DFT results

## amorphous SiO₂ with 4.1 OH/nm², band of the C-H stretch of CH bonded to two C and Hf (5 modes per cell) at the reacting site before the step O-H* + (O)2Hf(C5H5)(NMe2)* → (O)3Hf(C5H5)* + HNMe2 (earlier: HfCp(NMe2)3 binds at O-H and loses NMe2 as HNMe2, then the grafted group loses NMe2 as HNMe2 to another O-H), 1.5 nm² cell
r2SCAN+rVV10 results
remark: not checked against measurements; one small patch, and a learned potential made the glass
absolute IR intensity A per cell (E-field perpendicular to the surface): 0.2 km/mol

## amorphous InZnO_x (In/Zn = 2/1), O atom (bonded to 4 In at 2.12 to 2.21 Å), defect-free, quenched sample 3
LAK on r2SCAN geometries results
remark: such values missed their lab check; a learned potential made the glass
¹⁷O quadrupolar coupling constant C_Q: 1.76 MHz

## hydroxyl-covered monoclinic ZrO₂(-111) with a bridging OH density of 4.5 × 10¹⁴ cm⁻², N atom (bonded to H and 2 C, and to Zr of the surface) of intact adsorbed HNMe2, coverage 0.75 per nm²
PBEsol ΔSCF on r2SCAN+rVV10 geometries results
remark: not checked against measurements
N 1s core-electron binding-energy shift relative to N with H and 2 C neighbours in gas-phase HNMe2: -0.30 eV

## amorphous Ga-Zn oxide (Ga:Zn = 1:5), Zn atom (bonded to 4 O; 2.33 Å from the defect) at interstitial H (charge -1; as a hydroxyl; nearest metals Zn at 2.3 Å, Zn at 2.4 Å, Zn at 2.5 Å, Ga at 2.5 Å and Zn at 2.7 Å)
LAK on r2SCAN geometries results
remark: such values missed their lab check; a learned potential made the glass; metals trap two of the electrons, and in HSE06 such forms are almost never as stable as charge +1; includes a lasting rearrangement of the glass
⁶⁷Zn quadrupole coupling C_Q (eQV_zz/h): 15.8 MHz

## HfO₂(-111) (monoclinic, chlorinated surface, 9.2 Cl/nm²), ligand transfer Cl* + Zn(CH3)2 → CH3* + ZnCl(CH3), which hands CH3 to a top Hf atom (originally bonded to 4 O and 3 Cl), 1.31 nm² cell
RPBE//r2SCAN+rVV10 results
remark: r2SCAN+rVV10 missed its lab check on barriers; includes the strain of a crowded layer; the product has a lower form
overall barrier height with desorption, max(Ej − Ei) for state j after state i: 1.69 eV

## ordered Ga₀.₅Al₀.₅Sb (P-4m2), Cu incorporated on the Al sublattice, an ordered alloy
DFT-HSE06 results
dNN(Cu–Sb) at q = -1: 2.53 angstrom
Δr(Cu) from the lattice site, q = -1: 0.02 angstrom
dNN(Cu–Sb) at q = -2: 2.53 angstrom
Δr(Cu) from the lattice site, q = -2: 0.01 angstrom

## F on O's site in amorphous In-Ga-Zn oxide (In:Ga:Zn = 1:1:2), at an O site originally bonded to In at 2.04 Å, Zn at 2.07 Å, Zn at 2.10 Å, In at 2.17 Å, Fermi level at the conduction band minimum, against ½F2 and ½O2
DD-PBE0 results
remark: a learned potential made the glass; not checked against measurements; one site in one model
E_f (q = +1): -0.85 eV

## amorphous InZnO_x (In/Zn = 1/5), In atom (bonded to 5 O; 3.11 Å from the defect) at interstitial H (charge +1; as a hydroxyl; nearest metals Zn at 2.4 Å, Zn at 2.5 Å, Zn at 2.5 Å, Zn at 2.6 Å and Zn at 2.6 Å)
DFT-r2SCAN results
remark: not checked against measurements; a learned potential made the glass; includes a lasting rearrangement of the glass; without the cell's charged background, about 0.2 eV higher per unit of positive charge; with the core hole its sign may differ
initial-state indium 1s core-electron binding energy minus its mean value in the film without defects: -0.36 eV
In 1s binding energy shift in the initial-state approximation, relative to the same atom without the defect: -0.20 eV